ordered Ga0.4Al0.6 (space group P-3m1) by DFT-r2SCAN → density ρ 4.41 g/cm^3, formation energy ΔEcp relative to the most competing phases 74 meV per atom, cohesion energy 3.22 eV atom⁻¹, N(EF) 0.38 per eV per atom
BaSnN2 (space group I-42d) by DFT-r2SCAN → density ρ 6.36 g/cm^3, formation energy ΔEcp relative to the most competing phases 79 meV per atom, cohesion energy 4.16 eV atom⁻¹
NdZnGa (space group P63mc) by DFT-r2SCAN → density ρ 7.11 g/cm^3, N(EF) 0.113 per eV per atom
lithium hexafluorotitanate (space group P42/mnm) by DFT-r2SCAN → density ρ 3.08 g/cm^3, formation energy ΔEcp relative to the most competing phases -52 meV per atom, cohesion energy 4.96 eV atom⁻¹
TaReO6 (space group C2/m) by r2SCAN+rVV10 → density ρ 7.40 g/cm^3, cohesion energy 6.44 eV atom⁻¹
ordered SrBr1.6Cl0.4 (space group P4/n) by r2SCAN+rVV10 → density ρ 4.20 g/cm^3, formation energy ΔEcp relative to the most competing phases 0 meV per atom, cohesion energy 4.15 eV atom⁻¹
RbHo3Al10C10 (space group P63/mmc) by DFT-r2SCAN → density ρ 5.11 g/cm^3, formation energy ΔEcp relative to the most competing phases 45 meV per atom
La2GdGaO6 (space group Cmc21) by DFT-r2SCAN → density ρ 6.58 g/cm^3, formation energy ΔEcp relative to the most competing phases 8 meV per atom, cohesion energy 6.51 eV atom⁻¹
PbCu2O2 (space group C2/c) by r2SCAN+rVV10 → density ρ 8.31 g/cm^3, formation energy ΔEcp relative to the most competing phases 15 meV per atom, cohesion energy 4.22 eV atom⁻¹
KGaF4 (space group P21/m) by r2SCAN+rVV10 → density ρ 3.61 g/cm^3, cohesion energy 4.31 eV atom⁻¹
La3Ni4Si4 (space group I4/mmm) by DFT-r2SCAN → density ρ 6.26 g/cm^3, formation energy ΔEcp relative to the most competing phases 31 meV per atom, cohesion energy 5.20 eV atom⁻¹, N(EF) 0.79 per eV per atom
diopside (CaMgSi2O6) (space group C2/c) by DFT-r2SCAN → density ρ 3.27 g/cm^3, formation energy ΔEcp relative to the most competing phases -16 meV per atom, cohesion energy 6.21 eV atom⁻¹; vs measured: density 3.31 g/cm³ (diopside)
CaSeO4 (space group I41/a) by r2SCAN+rVV10 → density ρ 4.15 g/cm^3, formation energy ΔEcp relative to the most competing phases -124 meV per atom, cohesion energy 4.60 eV atom⁻¹; vs measured: density 3.93 g/cm³ (tetragonal)
Cs4LiSiO4 (space group I-4) by DFT-PBE → density ρ 2.25 g/cm^3, formation energy ΔEcp relative to the most competing phases 2 meV per atom, cohesion energy 3.99 eV atom⁻¹, N(EF) 0.18 per eV per atom
ordered Ni3SnGe0.5Si0.5 (space group Pmm2) by DFT-PBEsol → density ρ 8.52 g/cm^3, N(EF) 0.49 per eV per atom
caesium nitrite (space group P3121) by DFT-r2SCAN → density ρ 3.66 g/cm^3, formation energy ΔEcp relative to the most competing phases 13 meV per atom, cohesion energy 3.77 eV atom⁻¹; vs measured: CsNO2 (cubic, Pm-3m): density 3.5 g/cm³